{"compound": "LiBiTiSnO6", "space_group": "R3", "system": "uniaxial [11-20] strain of +0.75%", "method": "r2SCAN", "remark": "doubtful", "hole effective mass (harmonic mean over directions) [m0]": 2.618}
{"compound": "Sn2S3Se", "space_group": "Cm", "system": "(100) plane strained biaxially by -1.2%", "method": "BLYP+D3(BJ)", "hole effective mass (harmonic mean over directions) [m0]": 0.824}
{"compound": "Ge3Si7", "space_group": "Cm", "method": "LDA", "hole effective mass (harmonic mean over directions) [m0]": 0.185, "Voigt–Reuss–Hill shear modulus [GPa]": 60.60, "Young's modulus E in the Hill approximation [GPa]": 148.3, "Poisson's ratio (Voigt–Reuss–Hill average)": 0.224, "Vickers hardness (empirical model) [GPa]": 9.151}
{"compound": "Sr2HfPbO6", "space_group": "P4/mmm", "method": "PBEsol", "remark": "doubtful", "hole effective mass (harmonic mean over directions) [m0]": 0.567}
{"compound": "BaCaZr2O6", "space_group": "I-42m", "method": "PBEsol", "hole effective mass (harmonic mean over directions) [m0]": 1.311}
{"compound": "SrCaSn2O6", "space_group": "Pmma", "system": "Pmma ordering, 67% unlike pairs", "method": "r2SCAN+D3(BJ)", "remark": "doubtful", "hole effective mass (harmonic mean over directions) [m0]": 1.879}
{"compound": "SrGa2As2", "space_group": "P21/c", "method": "PBEsol", "hole effective mass (harmonic mean over directions) [m0]": 0.559}
{"compound": "Na7LiB4O10", "space_group": "P1", "system": "(001) plane strained biaxially by +2%", "method": "PBE", "remark": "doubtful", "hole effective mass (harmonic mean over directions) [m0]": 6.309}
{"compound": "Ca2ZnCl6", "space_group": "C2/m", "method": "optB88-vdW", "hole effective mass (harmonic mean over directions) [m0]": 1.076}
{"compound": "La3YO6", "space_group": "R-3", "system": "-3% biaxial strain in the (0001) plane", "method": "PBE", "remark": "doubtful", "hole effective mass (harmonic mean over directions) [m0]": 4.934}
{"compound": "corundum-type indium oxide", "space_group": "R-3c", "system": "[1-100]–[0001] shear strain: +1.5%", "method": "r2SCAN+D3(BJ)", "remark": "doubtful", "hole effective mass (harmonic mean over directions) [m0]": 1.625}
{"compound": "CuTaS3", "space_group": "Pnma", "system": "-1.5% uniaxial strain along [001]", "method": "PBEsol", "remark": "doubtful", "hole effective mass (harmonic mean over directions) [m0]": 2.082}
{"compound": "HfZr3O8", "space_group": "Pmm2", "method": "PBE", "remark": "doubtful", "hole effective mass (harmonic mean over directions) [m0]": 1.549}
{"compound": "CaBaO4", "space_group": "P21/c", "method": "PBEsol", "remark": "doubtful", "hole effective mass (harmonic mean over directions) [m0]": 1.166}
{"compound": "Mg2Cd4S3Se3", "space_group": "P3m1", "system": "8 GPa", "method": "WC", "hole effective mass (harmonic mean over directions) [m0]": 0.376}
{"compound": "W4S7Se", "space_group": "Cm", "method": "r2SCAN+rVV10", "hole effective mass (harmonic mean over directions) [m0]": 0.625}
{"compound": "tantalum pentoxide", "space_group": "Pmmn", "system": "uniaxial [010] strain of -2.25%", "method": "r2SCAN", "hole effective mass (harmonic mean over directions) [m0]": 2.231, "ΔE vs. the undeformed cell [meV atom⁻¹]": 5.646, "uniaxial stress (tension positive) [GPa]": -5.788}
{"compound": "Mo4SeS7", "space_group": "Cm", "method": "GFN1-xTB (tight binding)", "remark": "doubtful: it relaxed to a cell whose proportions differ from the given one's by over 8%", "hole effective mass (harmonic mean over directions) [m0]": 1.218, "Voigt–Reuss–Hill shear modulus [GPa]": 23.42, "Young's modulus E in the Hill approximation [GPa]": 61.00, "Poisson's ratio (Voigt–Reuss–Hill average)": 0.302}
{"compound": "WMoS4", "space_group": "R3m", "system": "uniaxial [11-20] strain of +3%", "method": "GFN1-xTB (tight binding)", "remark": "doubtful: it relaxed to a cell whose proportions differ from the given one's by over 8%", "hole effective mass (harmonic mean over directions) [m0]": 0.623, "ΔE vs. the undeformed cell [meV atom⁻¹]": 7.344, "uniaxial stress (tension positive) [GPa]": 4.446}
{"compound": "MgPb3Se2Te2", "space_group": "P3m1", "method": "GLLB-SC", "hole effective mass (harmonic mean over directions) [m0]": 1.008}
{"compound": "InSbSeTe2", "system": "nanosheet, under an in-plane biaxial strain of +3%", "method": "PW91", "hole effective mass (harmonic mean over directions) [m0]": 0.938}
{"compound": "B3Al2As5", "space_group": "C2", "method": "r2SCAN", "hole effective mass (harmonic mean over directions) [m0]": 0.238}
{"compound": "zirconium disulfide", "space_group": "P21/c", "system": "+2.4% equibiaxial strain in (001), other strain components zero", "method": "GFN1-xTB (tight binding)", "hole effective mass (harmonic mean over directions) [m0]": 0.858, "ΔE vs. the undeformed cell [meV atom⁻¹]": 12.82, "mean in-plane normal stress in the tension-positive convention [GPa]": 3.874}
{"compound": "InGaScAlO6", "space_group": "Cm", "method": "PBEsol", "remark": "doubtful", "hole effective mass (harmonic mean over directions) [m0]": 2.741}
{"compound": "PbCaTi2O6", "space_group": "P4/mmm", "method": "PBEsol", "hole effective mass (harmonic mean over directions) [m0]": 0.470}
{"compound": "Mg3Zn5O8", "space_group": "P3m1", "system": "[11-20]–[0001] shear strain: +4.5%", "method": "PW91", "hole effective mass (harmonic mean over directions) [m0]": 0.943}
{"compound": "W2Mo2S7Se", "space_group": "Pm", "method": "PBE+D3(BJ)", "hole effective mass (harmonic mean over directions) [m0]": 0.710}
{"compound": "Sc2Se2Te", "space_group": "R-3m", "method": "LDA", "hole effective mass (harmonic mean over directions) [m0]": 0.226, "Voigt–Reuss–Hill shear modulus [GPa]": 23.48, "Young's modulus E in the Hill approximation [GPa]": 59.28, "c11 [GPa]": 98.63, "c12 [GPa]": 28.48}
{"compound": "Zr4SSe7", "space_group": "C2", "method": "TPSS", "remark": "doubtful", "hole effective mass (harmonic mean over directions) [m0]": 2.732}
{"compound": "PbZn5S6", "space_group": "P3m1", "method": "PBE+D3", "hole effective mass (harmonic mean over directions) [m0]": 0.563}
{"compound": "chromium(II) iodide", "space_group": "P21", "method": "r2SCAN+D3(BJ)", "remark": "doubtful", "hole effective mass (harmonic mean over directions) [m0]": 2.083}
{"compound": "YAl5N6", "space_group": "P3m1", "system": "+1.5% biaxial strain in the (11-20) plane", "method": "LDA", "hole effective mass (harmonic mean over directions) [m0]": 0.962}